Calculated properties

Q: What does DFT-r2SCAN give for monoclinic CaDyTiNbO4N2 (Pc) (remark: without LO-TO splitting)?
A: The maximum zone-center phonon frequency (no LO-TO splitting) is 891 1/cm.

Q: What does DFT-r2SCAN give for orthorhombic NaNbO3 (Pmc21) (remark: without LO-TO splitting)?
A: The maximum zone-center phonon frequency (no LO-TO splitting) is 917 1/cm.

Task: estimate the DFT-HSE06 result for MgBe2Al2N4 (P-3m1) (remark: without LO-TO splitting).
Answer: maximum zone-center phonon frequency (no LO-TO splitting) 1029 1/cm

Task: estimate the DFT-r2SCAN result for orthorhombic CdTi2O5 (Cmcm) (remark: without LO-TO splitting).
Answer: maximum zone-center phonon frequency (no LO-TO splitting) 737 1/cm

Q: What does DFT-r2SCAN give for orthorhombic Ti3TaFe2NiIrAs4 (Pmm2) (remark: without LO-TO splitting)?
A: The maximum zone-center phonon frequency (no LO-TO splitting) is 376 1/cm.

Q: What does DFT-HSE06 give for rhombohedral Gd7ScW12O48 (R3) (remark: without LO-TO splitting)?
A: The maximum zone-center phonon frequency (no LO-TO splitting) is 1035 1/cm.

Q: What does DFT-r2SCAN give for trigonal CsLi2Tl2ScF8 (P-3m1) (remark: without LO-TO splitting)?
A: The maximum zone-center phonon frequency (no LO-TO splitting) is 562 1/cm.

Task: estimate the DFT-r2SCAN result for trigonal Rb2Sc(HPO3)2Cl (P-3m1) (remark: without LO-TO splitting).
Answer: maximum zone-center phonon frequency (no LO-TO splitting) 2367 1/cm

Task: estimate the r2SCAN+U result for rhombohedral NiHfO3 (R3c) (remark: without LO-TO splitting).
Answer: maximum zone-center phonon frequency (no LO-TO splitting) 751 1/cm